charge-compensated Er-doped tetragonal Hf0.5Zr0.5O2 (P42/nmc) with Er on 18.8% of cation sites and vacancies on 4.69% of O sites (fully relaxed, single Hf13Zr13Er6O61 SQS) was studied in DFT (LDA) (remark: the same calculation in r2SCAN+rVV10 missed its lab check; the tetragonal cell is distorted, and is tetragonal only on average; nearer to cubic than to tetragonal), where its mean static dielectric constant at fixed strain equals 27.7, its smallest principal component of the clamped static dielectric tensor equals 25.2, its ε_2^S (static, ε_1^S ≤ ε_2^S ≤ ε_3^S, principal values) equals 27.1 and its highest principal static relative permittivity at constant strain equals 30.8.
Within DFT (LDA), La-doped polar orthorhombic HfO2 (Pca2₁) with La on 6.25% of cation sites and charge-compensating vacancies on 1.56% of O sites ((001)-oriented film at +3% biaxial strain, single Hf30La2O63 special quasirandom structure) (remark: not checked against measurements) is found to have a mean static dielectric constant at fixed strain of 25.8, a static relative permittivity ε_r along the film normal at constant strain of 25.9, an orientationally averaged ε_∞ of 5.11, an ε_a at fixed strain (static, long axis) of 22.0, an ε_b at fixed strain (static) of 29.6 and a low-frequency dielectric constant along [001], the polar axis, at constant strain of 25.9.
tetragonal Hf0.5Zr0.5O2 (P42/nmc) (fully relaxed, single Hf16Zr16O64 SQS) was studied in DFT (r2SCAN) (remark: the same calculation in r2SCAN+rVV10 missed its lab check; functionals disagree widely), where its mean static dielectric constant at fixed strain equals 77.3, its smallest principal component of the clamped static dielectric tensor equals 17.5, its ε_2^S (static, ε_1^S ≤ ε_2^S ≤ ε_3^S, principal values) equals 106.6 and its highest principal static relative permittivity at constant strain equals 107.8.
Within r²SCAN+rVV10, monoclinic ZrO2, space group P21/c, doped with chromium (18.8% of cation sites) and containing 4.69% compensating oxygen vacancies (fully relaxed, single Zr26Cr6O61 SQS) is found to have a mean static dielectric constant at fixed strain of 18.8, a smallest principal component of the clamped static dielectric tensor of 16.1, an ε_2^S (static, ε_1^S ≤ ε_2^S ≤ ε_3^S, principal values) of 19.6 and a highest principal static relative permittivity at constant strain of 20.6.
rutile TiO2 with 1 Ta for Ti and 1 N for O in 16 formula units (lowest arrangement found, stress-free, space group Cm, the ideal rutile cell's axes a ≤ b, single domain at 0 K and fixed strain) was studied in DFT (LDA) (remark: the same calculation in r2SCAN+rVV10 missed its lab check; functionals disagree over twofold along one direction; functionals disagree on how polar it is; the cell is polar, so this may be a frozen ferroelectric's response; undoped rutile TiO2 comes out much too soft), where its average static permittivity ⟨ε_s⟩ equals 253, its static dielectric tensor component ε_aa equals 220, its b-axis static dielectric constant equals 220 and its static permittivity ε_c equals 319.
ZrO2 (polar orthorhombic, No. 29) doped with La on 3.12% of cation sites and F on 1.56% of anion sites (fully relaxed, single Zr31LaO63F SQS) was studied in r²SCAN+rVV10, where its mean static dielectric constant at fixed strain equals 25.4, its ε_a at fixed strain (static, long axis) equals 21.6, its ε_b at fixed strain (static) equals 27.2 and its low-frequency dielectric constant along [001], the polar axis, at constant strain equals 27.4.
polar orthorhombic HfO2 doped with 6.25% La (cation-site basis) with both compensating (1.56%) and uncompensated (3.12%) vacancies on the O sites (fully relaxed, single Hf30La2O61 SQS) was studied in r²SCAN+rVV10 (remark: not checked against measurements), where its mean static dielectric constant at fixed strain equals 22.6, its orientationally averaged ε_∞ equals 5.29, its ε_a at fixed strain (static, long axis) equals 19.7, its ε_b at fixed strain (static) equals 23.9 and its low-frequency dielectric constant along [001], the polar axis, at constant strain equals 24.0.
TiO2:Sc (rutile, 2 Sc_Ti + 1 V_O in 8 f.u.) (epitaxial (110) film at -2% biaxial strain, lowest in energy of the configurations tested, Imm2, referred to ideal rutile axes, a ≤ b, mechanically clamped monodomain at 0 K) was studied in DFT-PBEsol (remark: the same calculation in r2SCAN+rVV10 missed its lab check; for one orientation of the dopants; undoped rutile TiO2 comes out much too soft), where its average static permittivity ⟨ε_s⟩ equals 28.7, its static ε_r perpendicular to the film surface equals 17.8, its static dielectric tensor component ε_aa equals 26.4, its b-axis static dielectric constant equals 26.4 and its static permittivity ε_c equals 33.2.
the monoclinic P21/c phase of HfO2 with 6.25% uncompensated vacancies on the O sublattice (no applied stress or strain, modeled with a Hf32O60 cell) was studied in DFT (r2SCAN) (remark: not checked against measurements), where its mean static dielectric constant at fixed strain equals 18.0, its orientationally averaged ε_∞ equals 5.37, its smallest principal component of the clamped static dielectric tensor equals 14.5, its ε_2^S (static, ε_1^S ≤ ε_2^S ≤ ε_3^S, principal values) equals 18.8 and its highest principal static relative permittivity at constant strain equals 20.8.
Within r²SCAN+rVV10, monoclinic Hf0.5Zr0.5O2, space group P21/c, doped with ytterbium (12.5% of cation sites) and containing 3.12% compensating oxygen vacancies (fully relaxed, single Hf14Zr14Yb4O62 SQS) is found to have a mean static dielectric constant at fixed strain of 17.5, a smallest principal component of the clamped static dielectric tensor of 14.9, an ε_2^S (static, ε_1^S ≤ ε_2^S ≤ ε_3^S, principal values) of 18.0 and a highest principal static relative permittivity at constant strain of 19.5.
Within r²SCAN+rVV10 with PBEsol's Born charges and ε∞, the 8-formula-unit anatase TiO2 cell containing 1 Ca_Ti and 1 oxygen vacancy (V_O) (clamped single-domain crystal at 0 K, lowest-energy atomic arrangement found, optimized at zero stress, space group Cm, referred to ideal anatase axes a ≤ b) (remark: this method missed its lab check; the anatase cell is probably only metastable; the cell is polar, so this may be a frozen ferroelectric's response) is found to have an average static permittivity ⟨ε_s⟩ of 39.9, a static dielectric tensor component ε_aa of 57.9, a b-axis static dielectric constant of 40.6 and a static permittivity ε_c of 21.2.
perovskite-type SrTiO3 co-doped on the Sr sublattice with 1 La and 1 Li per 8 formula units (lowest arrangement found, stress-free, space group Amm2, pseudocubic axes a ≤ b ≤ c, single domain at 0 K and fixed strain) was studied in DFT (LDA) (remark: the same calculation in r2SCAN+rVV10 missed its lab check; the cell is polar, so this may be a frozen ferroelectric's response; omits the quantum motion that keeps real SrTiO3 non-polar), where its average static permittivity ⟨ε_s⟩ equals 88.2, its static dielectric tensor component ε_aa equals 127, its b-axis static dielectric constant equals 69.0 and its static permittivity ε_c equals 69.0.
Within DFT (r2SCAN), polar orthorhombic (Pca21) Hf0.5Zr0.5O2 with Cr on 6.25% of the cation sites and compensating vacancies on 1.56% of the O sites (stress-free, one quasi-random Hf15Zr15Cr2O63 cell) is found to have a mean static dielectric constant at fixed strain of 23.1, an ε_a at fixed strain (static, long axis) of 20.0, an ε_b at fixed strain (static) of 24.6 and a low-frequency dielectric constant along [001], the polar axis, at constant strain of 24.6.
Within r²SCAN+rVV10 with PBEsol's Born charges and ε∞, anatase TiO2 with 4 Sn for Ti in 8 formula units (one quasi-random cell, stress-free, space group P2221, the ideal anatase cell's axes a ≤ b, single domain at 0 K and fixed strain) (remark: this method missed its lab check) is found to have an average static permittivity ⟨ε_s⟩ of 47.1, a static dielectric tensor component ε_aa of 63.6, a b-axis static dielectric constant of 63.6 and a static permittivity ε_c of 14.2.
Within hybrid DFT (HSE06), Hf0.5Zr0.5O2 in the polar orthorhombic Pca2_1 structure with Al replacing 6.25% and Ga replacing 6.25% of the cations, charge-balanced by vacancies on 3.12% of the O sites (fully relaxed, single Hf14Zr14Al2Ga2O62 SQS) (remark: the polar phase is strongly distorted) is found to have a mean static dielectric constant at fixed strain of 23.9, an ε_a at fixed strain (static, long axis) of 19.5, an ε_b at fixed strain (static) of 25.2 and a low-frequency dielectric constant along [001], the polar axis, at constant strain of 27.1.
an anatase cell of 8 TiO2 units with 1 of its titanium atoms replaced by hafnium ((101) film at +2% biaxial strain, space group P1, the ideal anatase cell's axes, single domain at 0 K and fixed strain) was studied in DFT-PBEsol (remark: the same calculation in r2SCAN+rVV10 missed its lab check; the cell is polar, so this may be a frozen ferroelectric's response), where its average static permittivity ⟨ε_s⟩ equals 66.6, its static ε_r perpendicular to the film surface equals 56.5, its static dielectric tensor component ε_aa equals 63.3, its b-axis static dielectric constant equals 105 and its static permittivity ε_c equals 31.6.
(Y, Sb) co-doped rutile TiO2 with 1 Y and 1 Sb on Ti sites in 8 formula units (energetically most favorable arrangement found, no external stress, C2 space group, axes of the rutile parent cell with a ≤ b, single-domain fixed-cell response at 0 K) was studied in DFT (LDA) (remark: the same calculation in r2SCAN+rVV10 missed its lab check; functionals disagree on whether it's polar; the cell is polar, so this may be a frozen ferroelectric's response; undoped rutile TiO2 comes out much too soft), where its average static permittivity ⟨ε_s⟩ equals 75.3, its static dielectric tensor component ε_aa equals 44.7, its b-axis static dielectric constant equals 44.7 and its static permittivity ε_c equals 137.
Within DFT (r2SCAN), monoclinic (P21/c) HfO2 with Mg on 3.12% of the cation sites and compensating vacancies on 1.56% of the O sites (clamped to the polar phase's (111) plane at +1% biaxial strain, in its own lowest orientation, one quasi-random Hf31MgO63 cell) (remark: not checked against measurements) is found to have a mean static dielectric constant at fixed strain of 18.3, a static relative permittivity perpendicular to the film plane, strain held fixed, long axis inclined about 55° and twofold axis about 55° to the normal, the normal within the obtuse monoclinic angle of 20.0, an orientationally averaged ε_∞ of 4.64, a smallest principal component of the clamped static dielectric tensor of 15.6, an ε_2^S (static, ε_1^S ≤ ε_2^S ≤ ε_3^S, principal values) of 19.0 and a highest principal static relative permittivity at constant strain of 20.3.
Within DFT (LDA), ZrO2, tetragonal, S.G. P42/nmc, 6.25% of cation sites occupied by Ge (on a (001) polar-phase template at -1% epitaxial strain, in its own energetically favored orientation, one Zr30Ge2O64 quasirandom configuration) (remark: the same calculation in r2SCAN+rVV10 missed its lab check) is found to have a mean static dielectric constant at fixed strain of 35.1, a static κ normal to the film at fixed strain, in-plane fourfold axis of 42.4, a smallest principal component of the clamped static dielectric tensor of 20.7, an ε_2^S (static, ε_1^S ≤ ε_2^S ≤ ε_3^S, principal values) of 41.6 and a highest principal static relative permittivity at constant strain of 42.9.
ZrO2, tetragonal, S.G. P42/nmc, 3.12% of cation sites occupied by Ge (fully relaxed, single Zr31GeO64 SQS) was studied in hybrid DFT (HSE06) (remark: the same calculation in r2SCAN+rVV10 missed its lab check), where its mean static dielectric constant at fixed strain equals 45.1, its smallest principal component of the clamped static dielectric tensor equals 19.1, its ε_2^S (static, ε_1^S ≤ ε_2^S ≤ ε_3^S, principal values) equals 58.2 and its highest principal static relative permittivity at constant strain equals 58.2.
the 8-formula-unit anatase TiO2 cell containing 1 Zn_Ti and 1 oxygen vacancy (V_O) (clamped single-domain crystal at 0 K, lowest-energy atomic arrangement found, optimized at zero stress, space group Cm, referred to ideal anatase axes a ≤ b) was studied in DFT-PBEsol (remark: the same calculation in r2SCAN+rVV10 missed its lab check; the cell is polar, so this may be a frozen ferroelectric's response), where its average static permittivity ⟨ε_s⟩ equals 41.0, its static dielectric tensor component ε_aa equals 39.2, its b-axis static dielectric constant equals 57.4 and its static permittivity ε_c equals 26.3.
Within DFT (LDA), barium-doped TiO2 anatase (2 Ba in place of titanium and 2 vacant oxygen sites in 8 formula units) (energetically most favorable arrangement found, stress-free cell (P-1), referred to ideal anatase axes with a ≤ b, mechanically clamped single-domain response at 0 K) (remark: the same calculation in r2SCAN+rVV10 missed its lab check; the anatase cell is probably only metastable) is found to have an average static permittivity ⟨ε_s⟩ of 15.4, a static dielectric tensor component ε_aa of 17.1, a b-axis static dielectric constant of 12.8 and a static permittivity ε_c of 16.3.
Within hybrid DFT (HSE06), La/Ta co-doped tetragonal HfO2 (P42/nmc) with 3.12% La and 3.12% Ta on the cation sites (fully relaxed, single Hf30LaTaO64 SQS) (remark: the same calculation in r2SCAN+rVV10 missed its lab check; the tetragonal cell is distorted, and is tetragonal only on average; functionals disagree widely) is found to have a mean static dielectric constant at fixed strain of 48.5, a smallest principal component of the clamped static dielectric tensor of 18.7, an ε_2^S (static, ε_1^S ≤ ε_2^S ≤ ε_3^S, principal values) of 54.6 and a highest principal static relative permittivity at constant strain of 72.2.
tetragonal (P42/nmc) HfO2 doped with Al on 6.25% of the cation sites, with compensating vacancies on 1.56% and uncompensated vacancies on 1.56% of the O sites (fully relaxed, single Hf30Al2O62 SQS) was studied in r²SCAN+rVV10 (remark: this method missed its lab check; the tetragonal cell is distorted, and is tetragonal only on average; the cell is held, and may deform if free), where its mean static dielectric constant at fixed strain equals 27.8, its smallest principal component of the clamped static dielectric tensor equals 20.3, its ε_2^S (static, ε_1^S ≤ ε_2^S ≤ ε_3^S, principal values) equals 29.8 and its highest principal static relative permittivity at constant strain equals 33.4.